crystal; case; method; remark; quadrupole coupling C_Q of ¹⁷O [MHz]; field-gradient asymmetry η
amorphous InGaZnO4 of low density (5.24 g/cm³); "O atom (bonded to 3 In; 3.76 Å from the defect) at an O vacancy (charge +2; the missing O was bonded to 1 In, 1 Ga and 1 Zn; nearest metals In at 2.5 Å, Zn at 2.7 Å, Ga at 2.8 Å, Zn at 3.0 Å and In at 3.1 Å)"; DFT (r2SCAN); "such values missed their lab check; a learned potential made the glass"; 4.73; 0.64